We ran r²SCAN+rVV10 on AuHg2InTe4 (I-42m) and found that its volume is 33.8 Å³/atom.